Computed values

HNMe2 adsorbed on Si(100)-(2×1), with one Cl on each dimer atom, coverage 0.85 per nm², intact by r2SCAN+rVV10 -> minimum nonbonded H(ads)···Cl(surf) distance 2.98 Å